wurtzite Al₀.₇₅Sc₀.₂₅N doped with Zr (6.25% of cation sites), charge-compensated by cation vacancies (2.08% of cation sites), (0001) film at -1% biaxial strain, one quasi-random Al32Sc12Zr3N48 cell, uniform polarization reversal through the layered hexagonal structure | DFT-LDA (remark: not checked against measurements) | switching barrier: 213.8 meV per formula unit | energy of the reversed state relative to the start, with the dopants left in place: 9.7 meV per formula unit | spontaneous polarization (half the charge switched along c): 107.0 μC/cm²